phosphorus-doped oxide (PSG) with 1 P per 8 Si (Si32P4O74 cell), reaction P-O + HCl → P-Cl + H-O of one molecule with one P-O bond, at one 1.57 Å bond picked as typical, with the attacked P bonded to 4 O, and the leaving O to 1 P and 1 Si at an angle of 134° to the bond, with the molecule beside it, before it reacts by r2SCAN+rVV10 (remark: the glass is a bond-switching model) -> distance from the attacked P to the leaving O 1.57 Å, distance from the attacked P to the molecule's Cl 4.94 Å, distance from the molecule's Cl to the transferred H 1.30 Å, distance from the leaving O to the transferred H 4.01 Å